Calculations on a neutral Mn vacancy (next to 6 Co and 2 Ni) in Mn6Co5Ni (Immm) (24-atom cell) with PBEsol+DMFT yield a maximum PM-phase persistent d-shell moment of 3.388 μB and a largest unscreened (instantaneous) d-shell local moment of 3.583 μB.